DFT results

DFT (r2SCAN) gives rhombohedral MgNi₉Y₂ in R3m a magnetisation of 0.18 T and a spin polarisation at Fermi level of -46 %.

DFT (r2SCAN) gives Mn2NiPt5 in Pbam a magnetisation of 1.02 T and a spin polarisation at Fermi level of 1 %.

DFT (r2SCAN) gives tetragonal AgCoZn₆ in P4/mmm a magnetisation of 0.14 T and a spin polarisation at Fermi level of 4 %.

DFT (r2SCAN) gives tetragonal Co₃MoTi₄ in P4/mmm a magnetisation of 0.22 T and a spin polarisation at Fermi level of 28 %.

DFT (r2SCAN) gives rhombohedral Co₁₀FeMn₄Si₅ in R3̄m a magnetisation of 1.39 T and a spin polarisation at Fermi level of 100 %.

DFT (r2SCAN) gives rhombohedral BaCuO₂ in R3̄m a magnetisation of 0.13 T and a spin polarisation at Fermi level of -100 %.

r²SCAN+U gives trigonal Cl₆CrNaV in P3̄1c a magnetisation of 0.34 T.

r²SCAN+U gives trigonal CaCl₆KU in P3̄1c a magnetisation of 0.12 T.

DFT (r2SCAN) predicts that tetragonal Ca₅FGe₃ in I4/mcm has a magnetisation of 0.048 T and a spin polarisation at Fermi level of -39 %.

DFT (r2SCAN) predicts that rhombohedral NaO₆PdSr₃ in R3̄c has a magnetisation of 0.076 T and a spin polarisation at Fermi level of -98 %.

DFT (r2SCAN) predicts that triclinic Au₃FePd₈ in P1̄ has a magnetisation of 0.32 T and a spin polarisation at Fermi level of -45 %.

DFT (r2SCAN) gives rhombohedral Fe₈NiY₃ in R3̄m a magnetisation of 1.15 T and a spin polarisation at Fermi level of -35 %.